Simulation summary

| Crystal | Symmetry | Method | Result |
|---|---|---|---|
| K3Na3VBr8 | R-3m | r2SCAN+U+rVV10 shifted to the HSE06 gap | photon energy hν at the 1 per micron onset of direct absorption 5.89 eV; calculated E_onset − Eg 1.85 eV; photon energy hν at the 10 per micron onset of direct absorption 6.07 eV; optical absorption coefficient for vertical transitions at a wavelength of 589 nm 0.00 per μm; maximum theoretical PV efficiency for a 0.5-micrometer-thick absorber (direct absorption only) 0.0 % |
| Al3PdBa | Cmcm | DFT (r2SCAN) | density of states at the Fermi energy 0.37 per eV per atom |
| AuPb2 | I4/mcm | DFT (r2SCAN) | CIELAB lightness 86; a* -1; CIE 1976 b* coordinate -1; metric chroma C*ab 1 |
| PtPdY2 | P2_1/m | DFT (r2SCAN) | Im ε_inter at ħω = 3 eV 10; Im ε_inter at ħω = 5 eV 7.5 |